Computed values

According to rev-vdW-DF2, the (0001) surface of alpha-Ga2O3 (R-3c) (9.0 Å film) (remark: doubtful: it includes the strain energy of another functional's geometry) has a surface energy σ of 1.30 J/m².

According to PBE, the (100) surface of LiZrSiP (P4/nmm) (7.1 Å film) has a D(E) averaged from about 0.2 eV below to about 0.2 eV above EF of 0.412 states/eV per atom.